DFT results

According to ωB97X-D3(BJ), gaseous Co(allyl)⁻ (quartet, anion of: (allyl)cobalt) (remark: a ground state's spin is unsure) has a shortest Co-C distance (center to ligand) of 2.039 Å and a longest Co-C distance (center to ligand) of 2.224 Å.
At the PBE0-D3(BJ) level, gaseous CoCp(CO)2 shows a shortest Co-C distance (centre to ligand) of 1.723 Å, a longest Co-C distance (centre to ligand) of 2.095 Å, an intrinsic atomic orbital charge on the central Co of 0.65 e and a Bader charge on the central Co of 0.60 e.